## TlCl3 (space group P-62c)
r2SCAN+rVV10 results
formation energy: -0.89 eV/atom
experimental value: TlCl3 (C2/m): formation enthalpy -315.1 kJ/mol, or -0.8164 eV/atom (298.15 K)

## Cs6LaSc(AsO4)4 (space group P2/m, no. 10)
r2SCAN results
formation energy: -2.17 eV/atom